Simulation summary

We ran TASK on an O vacancy in the near-interface region of crystalline monoclinic ZrO₂(001) on amorphous SiO₂ (4.6 Å into the amorphous SiO2 from interface 2, at a site bonded to 2 Si) (remark: one site in one model; shallow levels aren't counted) and found that its thermodynamically stable charge state at EF = E_VBM of monoclinic ZrO₂ is 2 e and its stable q for EF = CBM of monoclinic ZrO₂ is 0.00 e.